DFT results

Sr5Mg (space group P-62m), (10-10) surface, 18.2 Å film | hybrid DFT (HSE06) | calculated bandgap: 0.00 eV
ordered Rb1.5K0.5ZnSn (space group Pm) | hybrid DFT (HSE06) | volume: 39.4 Å^3/atom
IrCo2Al4 (space group R-3m), neutral N interstitial, 28-atom cell, from the pure elements | DFT (PBEsol) | defect formation energy: 0.49 eV
Al7RhNi6Ag2 (space group I-42m) | MACE-MPA-0 (machine-learned potential) | modulus of rigidity (Hill average): 44.74 GPa | aggregate Young's modulus Y (VRH): 121.5 GPa | highest Γ-point phonon frequency of the simulation cell: 416.3 cm-1 | ν_VRH: 0.358 | isotropic aggregate VP: 5.485 km s⁻¹ | transverse acoustic velocity vT in polycrystalline form: 2.582 km s⁻¹
hafnon (hafnium silicate) | WC | calculated largest energy gap near the Fermi level: 5.464 eV | calculated E_LUMO − E_HOMO: 5.464 eV; vs lab value: HfSiO4 (amorphous): band gap 6.0 eV
Sr2Ga3 (space group C2/c) | DFT (r2SCAN) | lattice parameter along the a axis: 4.778 angstrom | length of lattice vector b: 26.94 angstrom | unit-cell edge length c: 4.332 angstrom
BaRu2O6(100) (space group Pbam), t_film = 9.0 Å | DFT (r2SCAN) | WF: 4.85 eV
SrIrPdGa2(100) (space group P4/nmm), t_film = 6.5 Å | DFT (LDA) (remark: doubtful: it includes the strain energy of another functional's geometry) | surface energy σ: 1.37 J m⁻²
Lu2GeSiO7 (space group Cm) | DFT (r2SCAN) | calculated largest energy gap near the Fermi level: 4.936 eV | calculated E_LUMO − E_HOMO: 4.936 eV
MgLaZnIn(110) (space group F-43m), t_film = 5.1 Å | HSEsol | calculated bandgap: 0.00 eV
Zr4TiC4N (space group Imm2) | PET-OMat-S (machine-learned potential) | modulus of rigidity (Hill average): 157.0 GPa | aggregate Young's modulus Y (VRH): 381.6 GPa | highest Γ-point phonon frequency of the simulation cell: 630.8 cm-1 | enthalpy of mixing ΔH_mix from the Immm end members Ti5C4N and Zr5C4N: 34.91 meV/atom | ν_VRH: 0.215 | isotropic aggregate VP: 8.237 km s⁻¹
Al4NPAs2 (space group Pmm2) | DFT (r2SCAN) | lattice parameter along the a axis: 3.743 angstrom | length of lattice vector b: 7.583 angstrom | unit-cell edge length c: 5.212 angstrom